{"compound": "CuHg2AlTe4", "space_group": "I-42m, tetragonal", "method": "HSE06", "theoretical Eg (direct) [eV]": 0.98, "theoretical band gap with SOC [eV]": 0.71}